r2SCAN run on orthorhombic BaTi3Nb4O17 (Cmcm) finished: magnetization M = 0.0 μB/atom
r2SCAN run on orthorhombic GdMg2Ir (Cmcm) finished: density = 7.64 g/cc, energy relative to the most stable decomposition products = 20 meV/atom, atomization energy per atom = 4.13 eV atom⁻¹, N(E_F) = 0.54 per eV per atom
r2SCAN run on Pt2Ga3 (P-3m1) finished: enthalpy of formation = -0.6 eV atom⁻¹
HSE06+D3 run on orthorhombic Mg2ZnSeS2 (Cmc21) finished: enthalpy of formation = -1.3 eV atom⁻¹